Simulation summary

r2SCAN+rVV10 run on bare monoclinic HfO2(001), Si atom (bonded to H and 3 C, and to Hf of the surface) of intact adsorbed SiHMe3, coverage 0.95 per nm² (remark: the surface is metastable, as it has a lower form; at best metastable, as a reacted form is lower) finished: bond length Si-H = 1.54 Å, shortest bond length Si-C = 1.85 Å, longest bond length Si-C = 1.87 Å, bond length Si-Hf (to the surface) = 3.25 Å, height above the adsorbate-free surface's top heavy atom = 2.2 Å